DFT results

compound & system & theory & remark & result \\
\hline
amorphous Ga-Zn mixed oxide with a molar Ga-to-Zn ratio of 1:5 & metal with a share of the trapped electrons at interstitial H (charge -1; with two electrons trapped on metals) & HSE06 ΔSCF on r²SCAN geometries & not checked against measurements; a learned potential made the glass; most sites may ionize in a larger cell; most sites include a lasting rearrangement of the glass; most sites are probably less stable than at charge +1 & 1σ of the Zn 2p CLS (N = 42 sites with Zn as that atom) 0.35 eV \\
amorphous In-Zn oxide (In:Zn = 1:1) & nearest metal to an H on metal at interstitial H (charge -1) & HSE06 ΔSCF on r²SCAN geometries & not checked against measurements; a learned potential made the glass; some sites may ionize in a larger cell; some sites include a lasting rearrangement of the glass; most sites probably have a lower form & 1σ of the Zn 2p CLS (N = 18 sites with Zn as that atom) 0.27 eV \\